First-principles data

compound; system; method; remark; result
SiH₃CH₃ adsorbed on Si-terminated TaSi₂(10-12) precovered with 6.5 I per nm²; 1.53 nm² surface supercell; rev-vdW-DF2; "the surface itself rearranges; an adsorbed state may be short-lived"; "C-H bond length of the adsorbed species 1.10 Å; C-Si bond length of the adsorbed species 1.88 Å; longest Si-H bond length in the adsorbate 1.50 Å"
CH₃F on the Al/Cu-terminated (101) facet of the θ phase of CuAl₂; -; rev-vdW-DF2; -; "C-H bond length of the adsorbed species 1.10 Å; C-F bond length of the adsorbed species 1.42 Å"